First-principles data

We ran PBEsol on orthorhombic RuAlGa in #43 and found that its volume is 13.8 Å³ per atom. When monoclinic Nb₃CoBi in #11 is calculated with r2SCAN+rVV10, the volume is 18.4 Å³ per atom. When triclinic Hf₄Mn₂Fe₃Co₃ in #2 is calculated with MACE-MPA-0 (machine-learned potential), the volume is 14.0 Å³ per atom. When monoclinic ZnSnGeO₅ in #15 is calculated with PBEsol, the volume is 13.1 Å³ per atom. We ran r2SCAN on tetragonal CaSnSe₂ in #123 and found that its volume is 26.9 Å³ per atom. When hexagonal CrRh₃ in #187 is calculated with MACE-MPA-0 (machine-learned potential), the volume is 13.6 Å³ per atom. When tetragonal NbCuAl in #107 is calculated with r2SCAN+SOC, the volume is 14.7 Å³ per atom. When tetragonal MoPd₈ in #139 is calculated with PBEsol, the volume is 14.5 Å³ per atom. We ran r2SCAN on orthorhombic Hf₃ZrP₃O in #74 and found that its volume is 16.4 Å³ per atom. When tetragonal Co₃Ni₂Si₅ in #123 is calculated with PBEsol, the volume is 10.6 Å³ per atom. When tetragonal Nb₄Mo₅ in #139 is calculated with r2SCAN, the volume is 16.6 Å³ per atom. We ran PET-OMat-S (machine-learned potential) on CoC in Fm-3m and found that its volume is 8.0 Å³ per atom. We ran PBEsol on orthorhombic NbV₄Ru in #38 and found that its volume is 13.7 Å³ per atom. When Ba4Zn2N2AsP in Pm is calculated with PET-OMat-S (machine-learned potential), the volume is 26.4 Å³ per atom. We ran r2SCAN+D3(BJ)-ATM on Y6PdBi2 in P-62m and found that its volume is 28.2 Å³ per atom. We ran r2SCAN on PbCdSn2Se4 in Cccm and found that its volume is 26.8 Å³ per atom. We ran EAM (force field) on monoclinic Co₃Cu₂NiAl₆ in #6 and found that its volume is 13.3 Å³ per atom. When monoclinic MgCd₄SeTe₄ in #8 is calculated with HSE06, the volume is 33.7 Å³ per atom. When triclinic TiVMn₂S₈ in #2 is calculated with r2SCAN+rVV10, the volume is 18.3 Å³ per atom. When orthorhombic YScPd in #62 is calculated with r2SCAN, the volume is 22.9 Å³ per atom. When ZnCdHg4Se2Te4 in C2 is calculated with r2SCAN, the volume is 30.5 Å³ per atom. We ran PBEsol on trigonal Mg₂In₇ in #162 and found that its volume is 24.5 Å³ per atom. When Cs4Ga2H8ClF in I4/mmm is calculated with r2SCAN, the volume is 23.8 Å³ per atom. We ran r2SCAN on cubic MgZrPdAg in #216 and found that its volume is 18.1 Å³ per atom.